Simulation summary

1. GaAs, hydrogen interstitial neighboring a gallium-on-arsenic antisite defect, charge 0, spin 1/2, about Cs symmetry, nucleus: As with 4 Ga at 2.43 to 2.46 Å, 3.87 Å from the atom with the most spin: DD-PBE0 on HSE06 geometries ⁷⁵As nuclear quadrupole coupling constant 16.4 MHz, Voronoi spin population of the atom 0.059 electrons